DFT results

Q: What does r²SCAN give for triclinic AlGaZnSe2TeS (P1) (remark: doubtful)?
A: The hole effective mass (harmonic mean over directions) is 0.565 mₑ.

Q: What does EAM (force field) give for L10 NiFe (P4/mmm) (ε_[001] = +1.2%, uniaxial)?
A: The ΔE vs. the undeformed cell is 0.529 meV per atom and the axial stress under uniaxial loading (tensile positive) is 1.415 GPa.

Q: What does PBEsol+DMFT give for LiNa2VSe4 (I-42m)?
A: The maximum long-time d-shell magnetic moment in the paramagnetic phase is 0.000 μB and the largest unscreened (instantaneous) d-shell local moment is 1.713 μB.

Q: What does PBEsol give for monoclinic C4H7I2NO2 (Cc)?
A: The D_calc is 2.420 g/cm^3, the average nearest-neighbor distance is 1.337 angstrom, the a-axis lattice constant is 14.68 angstrom, the b-axis length is 6.074 angstrom, the c-axis lattice parameter is 12.48 angstrom and the β (conventional cell) is 118.9 °.

Task: estimate the PBEsol result for trigonal MgSr2S3 (P-3m1) (remark: without LO-TO splitting).
Answer: ω_max(Γ) 312 cm^-1

Task: estimate the r²SCAN result for tetragonal GaBN2 (P-4m2) (under uniaxial strain of +2% in the [110] direction, other dimensions fixed).
Answer: calculated Eg (direct) 3.783 eV

Task: estimate the r²SCAN result for tetragonal Cu2MgGeSe4 (I-42m).
Answer: heat of formation -0.59 eV atom⁻¹

Q: What does LDA give for hexagonal PtSSe (P63mc)?
A: The me* is 0.23 mₑ.

Q: What does r²SCAN give for orthorhombic InCu2BSe4 (Aem2)?
A: The lowest photon energy hν with α ≥ 10 μm⁻¹ is 1.550 eV, the R(589 nm) is 32.56 %, the index of refraction at 589 nm is 3.001, the Im(ñ) at 589 nm is 1.338, the index of refraction at 193 nm is 2.101 and the Im(ñ) at 193 nm is 1.858.

Q: What does PBEsol give for tetragonal BiCa4S2Cl (I4/mmm)?
A: The mean atomic volume is 25.7 Å3/atom.

Task: estimate the r²SCAN result for orthorhombic Ni3PdB2 (Fmm2) (ε_[100] = +2%, uniaxial).
Answer: mean atomic volume 9.5 Å3/atom

Task: estimate the HSE06 result for trigonal Ge4SiC (P3m1) (5 GPa).
Answer: electronic density of states near the Fermi level (within about 0.2 eV) 0.090 states/eV per atom

Task: estimate the SOGGA result for Ru7Mo3 (P-6m2).
Answer: calculated band-gap energy 0.00 eV

Q: What does r²SCAN give for orthorhombic PtIrW2 (Pmmm)?
A: The electronic density of states near the Fermi level (within about 0.2 eV) is 0.528 states/eV per atom, the average Fermi velocity is 5.097 10⁵ m/s, the Voigt–Reuss–Hill shear modulus is 184.7 GPa, the Hill-averaged Young's modulus is 468.5 GPa, the isotropic Poisson ratio (VRH) is 0.268 and the isotropic aggregate VP is 5.308 km s⁻¹.

Task: estimate the r²SCAN result for tetragonal Ni4Al5 (I4/mmm).
Answer: electronic density of states near the Fermi level (within about 0.2 eV) 0.371 states/eV per atom

Q: What does mBEEF give for tetragonal Zr3Ca4O10 (I4/mmm)?
A: The heat of formation is -3.41 eV atom⁻¹.